Computed values

r²SCAN on HSE06 geometries predicts that a C-for-N substitution paired with a C-for-N substitution in c-BN (charge +1, spin 1/2, about C2v symmetry, nucleus: B with 2 N at 1.51 Å and 2 C at 1.59 Å, 1.59 Å from the atom with the most spin) (remark: in a test radical the isotropic part was over 25% off the all-electron value) has a ¹¹B Fermi contact term A_iso of -6.48 MHz and a dipolar hyperfine coupling T of ¹¹B (A∥ = a_iso + 2T) of -1.38 MHz.